Task: estimate the DFT (r2SCAN) result for Mo2BC (Cmcm, orthorhombic).
Answer: modulus of rigidity (G) 196 GPa and elastic modulus 491 GPa
When it is measured, the Young's modulus is 460 GPa (orthorhombic).

Q: What does r2SCAN+rVV10 give for LaPtAu (P-62m, hexagonal)?
A: The modulus of rigidity (G) is 29 GPa and the elastic modulus is 80 GPa.